compound	symmetry	theory	remark	result
TiSiO₄	R3̄m, #166	GGA-PBE	-	volume per atom 20.6 Å³ per atom
BaFe2HfO6	P4/mmm	CHGNet 0.3.0 (machine-learned potential)	without LO-TO splitting	highest optical phonon frequency at Γ 650 1/cm